First-principles data

HSE gives the complex formed by C on the B site and C on the B site in BN [No. 216] (charge +1, spin 1/2, about Cs symmetry, nucleus: B with 4 N at 1.55 to 1.57 Å, 2.34 Å from the atom with the most spin) (remark: in a test radical the isotropic part was over 25% off the all-electron value) an isotropic ¹¹B hyperfine coupling a of 22.4 MHz and an axial ¹¹B hyperfine coupling b (A∥ = a + 2b) of 1.80 MHz.